Calculated properties

PF3 adsorbed on the Al-terminated RuAl(100) surface precovered with 7.4 Al atoms/nm², supercell area of 1.07 nm² | optB88-vdW//rev-vdW-DF2 (remark: the same calculation in rev-vdW-DF2 missed its lab check on clean surfaces; an adsorbate has partly split; an adsorbed state may be short-lived) | change in adsorbate binding energy from the clean surface (positive = weakened, negative = strengthened): 1.25 eV
atomic H adsorbed on Ru(0001) precovered with 1.9 dmpd per nm², 1.59 nm² cell, dmpd: 2,4-dimethylpentadienyl | r2SCAN+rVV10//rev-vdW-DF2 (remark: the same calculation in rev-vdW-DF2 missed its lab check on clean surfaces; the clean surface's cell may differ in width) | change in adsorbate binding energy from the clean surface (positive = weakened, negative = strengthened): 0.17 eV
Ta(CH3O)5 adsorbed on the Al-terminated Al3Ta(110) surface precovered with 17.2 Al atoms/nm², supercell area of 1.86 nm² | r2SCAN+rVV10//rev-vdW-DF2 (remark: the same calculation in rev-vdW-DF2 missed its lab check on clean surfaces; an adsorbed state may be short-lived) | change in adsorbate binding energy from the clean surface (positive = weakened, negative = strengthened): 1.36 eV
CHOH adsorbed on ethylbenzene-precovered Mo(110) (1.7 PhEt/nm²), 1.75 nm² cell, PhEt: ethylbenzene | RPBE//rev-vdW-DF2 (remark: the same calculation in rev-vdW-DF2 missed its lab check on clean surfaces; an adsorbed state may be short-lived; the search may have missed a lower arrangement of the layer; the clean surface's cell may differ in width) | change in adsorbate binding energy from the clean surface (positive = weakened, negative = strengthened): 0.20 eV
Al(CH3)2Cl on the Al-terminated CuAl2(001) slab (θ phase, initial Cl adatom density 8.2 per nm²), supercell area of 1.46 nm² | rev-vdW-DF2 (remark: this method missed its lab check on clean surfaces; the surface itself rearranges; it binds differently on the clean surface) | change in adsorbate binding energy from the clean surface (positive = weakened, negative = strengthened): 0.91 eV
adsorbed hydrogen atom on a rhodium (111) surface already bearing 1.9 acetylacetonate groups per square nanometer, 1.57 nm² cell, acac: acetylacetonate | optB88-vdW//rev-vdW-DF2 (remark: the same calculation in rev-vdW-DF2 missed its lab check on clean surfaces; the clean surface's cell may differ in width) | change in adsorbate binding energy from the clean surface (positive = weakened, negative = strengthened): 0.10 eV
SiH3Cl on Ni/Si-terminated NiSi(111) with preadsorbed Cp (1.9 nm⁻²), supercell area of 1.54 nm² | r2SCAN+rVV10//rev-vdW-DF2 (remark: the same calculation in rev-vdW-DF2 missed its lab check on clean surfaces; an adsorbed state may be short-lived; the clean surface's cell may differ in width) | change in adsorbate binding energy from the clean surface (positive = weakened, negative = strengthened): -0.08 eV
Co(iPr-amd)2 adsorbed on Si-terminated CoSi2(111) precovered with 16.1 Si per nm², 1.49 nm² cell, iPr-amd: N,N'-diisopropylacetamidinate | RPBE//rev-vdW-DF2 (remark: the same calculation in rev-vdW-DF2 missed its lab check on clean surfaces; may be bound too weakly, as this method favours another spin; it binds differently on the clean surface) | change in adsorbate binding energy from the clean surface (positive = weakened, negative = strengthened): 0.42 eV
Ir(CH2CHCH2)3 adsorbed on the mixed aluminum/iridium-terminated (110) face of IrAl already covered with 2.8 CH2CHCH2 species per square nanometer, supercell area of 1.79 nm² | optB88-vdW//rev-vdW-DF2 (remark: the same calculation in rev-vdW-DF2 missed its lab check on clean surfaces; it binds differently on the clean surface) | change in adsorbate binding energy from the clean surface (positive = weakened, negative = strengthened): -0.07 eV
SiH3N(CH3)2 adsorbed on Ni-terminated δ-Ni2Si(100) (axes b < a < c) precovered with 1.3 iPr-amd per nm², 1.57 nm² cell, iPr-amd: N,N'-diisopropylacetamidinate | optB88-vdW//rev-vdW-DF2 (remark: the same calculation in rev-vdW-DF2 missed its lab check on clean surfaces; the surface itself rearranges; the layer rearranges into a higher form than its reference, and a lower one may exist; an adsorbed state may be short-lived; it may split as it lands; the clean surface's cell may differ in width) | change in adsorbate binding energy from the clean surface (positive = weakened, negative = strengthened): 0.46 eV
Ni(iPr-amd)2 adsorbed on Al/Ni-terminated NiAl(110) precovered with 7.3 CH3 per nm², 1.64 nm² cell, iPr-amd: N,N'-diisopropylacetamidinate | r2SCAN+rVV10//rev-vdW-DF2 (remark: the same calculation in rev-vdW-DF2 missed its lab check on clean surfaces; it binds differently on the clean surface) | change in adsorbate binding energy from the clean surface (positive = weakened, negative = strengthened): 1.00 eV
atomic H adsorbed on Co/Si-terminated CoSi(100) precovered with 3.8 CO per nm², supercell area of 1.56 nm² | rev-vdW-DF2 (remark: this method missed its lab check on clean surfaces; the clean surface's cell may differ in width) | change in adsorbate binding energy from the clean surface (positive = weakened, negative = strengthened): 0.04 eV
IrF6 on Zn-precovered Ir(111) (15.5 Zn/nm²), supercell area of 1.03 nm² | RPBE//rev-vdW-DF2 (remark: the same calculation in rev-vdW-DF2 missed its lab check on clean surfaces; it binds differently on the clean surface) | change in adsorbate binding energy from the clean surface (positive = weakened, negative = strengthened): -0.92 eV